{"compound": "monoclinic ZrO2", "space_group": "P21/c", "system": "Ta on Zr's site next to interstitial H, charge +1, spin 1/2, about C1 symmetry, nucleus: Zr with 7 O at 2.05 to 2.26 Å, 3.54 Å from the atom with the most spin", "method": "DD-PBE0 on HSE06 geometries", "remark": "hardly checked against measurements for such a metal; this charge is never the stable one; the isotropic part lacks core polarization", "⁹¹Zr dipolar hyperfine term T (A∥ = a_iso + 2T) [MHz]": 0.52}